We ran r2SCAN (on a learned potential's structures, which DFT didn't relax again where its forces were small, with any size correction from that potential's own relaxations) on Ti3NbC2 in R-3m, no. 166 (ion: H, by: interstitial, directions: 1) and found that its migration barrier for interstitial H along the easiest path is 0.56 eV.